DFT results

Compound, Space group, System, Functional, Remark, Surface energy [J m⁻²], experiment
(11-20) rhombohedral BiSb3 surface, R3m, slab thickness = 6.6 Å, PET-OMAD-S (machine-learned potential), -, 0.6, -
GaAl2P2N, Imm2, "(100) surface, 7.2 Å film", PET-OMAD-S (machine-learned potential), -, 1.0, -
(11-20) rhombohedral Cu3AgPt surface, R3m, slab thickness = 8.2 Å, r2SCAN, doubtful: it includes the strain energy of another functional's geometry, 1.6, -
(1 0 0) orthorhombic Nb3TaN4 surface, Imm2, slab thickness = 7.3 Å, LDA, doubtful: it includes the strain energy of another functional's geometry, 3.4, -
(0 1 0) monoclinic Al3PAsSb surface, Cm, slab thickness = 6.1 Å, revPBE, doubtful: it includes the strain energy of another functional's geometry, 0.6, -
(0 0 1) rutile IrO2 surface, -, slab thickness = 4.8 Å, PET-OMat-S (machine-learned potential), -, 2.5, -
(0 0 1) tetragonal VTi2N3 surface, I4/mmm, slab thickness = 18.8 Å, PET-OMat-S (machine-learned potential), -, 0.9, -
(1 0 0) orthorhombic Nb3TaO8 surface, Cmmm, slab thickness = 6.9 Å, MACE-MPA-0 (machine-learned potential), -, 0.9, -
CoZn, P63/mmc, "(10-10) surface, 9.0 Å film", WC, doubtful: it includes the strain energy of another functional's geometry, 1.8, -
(11-20) trigonal AlGaP2 surface, P3m1, slab thickness = 9.7 Å, PET-MAD-S 1.6 (machine-learned potential), -, 0.9, -
(0 1 0) orthorhombic Ni2MnScP2 surface, Pmc2_1, slab thickness = 6.9 Å, PBE, doubtful: it includes the strain energy of another functional's geometry, 1.8, -
TiCoCu2, Pmmm, "(110) surface, 4.3 Å film", PBE, -, 1.6, -
Ti2Ni2GeSi, P21/m, "(010) surface, 7.3 Å film", r2SCAN, -, 2.5, -
TiMo, Cmmm, "(100) surface, 7.9 Å film", LDA, doubtful: it includes the strain energy of another functional's geometry, 2.8, -
(0 0 1) tetragonal InLiO2 surface, I4_1/amd, slab thickness = 9.3 Å, PBEsol, -, 0.9, -
CaMgC2N4, C2/m, "(010) surface, 5.2 Å film", PET-OMAD-S (machine-learned potential), -, 0.7, -
(0 1 0) orthorhombic Nb2AsP surface, Imm2, slab thickness = 3.4 Å, PBE, doubtful: it includes the strain energy of another functional's geometry, 1.8, -
CoAg, P-6m2, "(11-20) surface, 6.8 Å film", EAM (force field), -, 1.3, -
(0 0 1) α-cristobalite SiO2 surface, -, slab thickness = 8.5 Å, PBE, doubtful: it includes the strain energy of another functional's geometry, 2.0, "SiO2 (phase not stated): mean surface energy = 0.2577 J/m² (powder, filler surface in air, sum of dispersion and polar components, gravimetric wetting measurement)"
(0 1 0) orthorhombic FeCo surface, Cmmm, slab thickness = 4.0 Å, PBE, doubtful: it includes the strain energy of another functional's geometry, 2.9, -
monoclinic GaAlO3, C2/m, "(100) surface, 11.5 Å film", MACE-MPA-0 (machine-learned potential), -, 0.6, -
(0001) ε-In2S3 surface, -, slab thickness = 8.9 Å, MACE-MPA-0 (machine-learned potential), -, 0.0, -
(1 0 0) tetragonal BiSi2NbO8 surface, I-4m2, slab thickness = 6.9 Å, MACE-MPA-0 (machine-learned potential), -, 0.5, -
lime (CaO), -, "(0 0 1) surface plane, slab thickness = 4.8 Å", rigid-ion Morse (force field), -, 0.8, "CaO (Fm-3m): mean surface energy = 1.31 J/m² (296 K, total surface energy, heat of solution)"
(10-10) hexagonal Cu5W surface, P6_322, slab thickness = 7.7 Å, MACE-MPA-0 (machine-learned potential), -, 2.0, -
(0 0 1) triclinic Ni3LiNa2O6 surface, P-1, slab thickness = 6.2 Å, PBEsol, -, 0.5, -
(10-10) rhombohedral Al2Ru4NbTi surface, R-3m, slab thickness = 6.2 Å, r2SCAN, doubtful: it includes the strain energy of another functional's geometry, 3.0, -
(11-20) rhombohedral Cd5S4Se surface, R3m, slab thickness = 4.2 Å, r2SCAN, -, 0.4, -
(11-20) rhombohedral AlGa2In2As5 surface, R3m, slab thickness = 8.3 Å, PBEsol, -, 0.6, -
ZrTi2N3, P-3m1, "(10-10) surface, 5.3 Å film", PBE, doubtful: it includes the strain energy of another functional's geometry, 2.7, -
(11-20) trigonal In2BAs3 surface, P3m1, slab thickness = 8.1 Å, PBEsol, doubtful: it includes the strain energy of another functional's geometry, 0.2, -
(0 1 0) orthorhombic WMo3Si8 surface, Immm, slab thickness = 11.8 Å, PBEsol, doubtful: it includes the strain energy of another functional's geometry, 2.6, -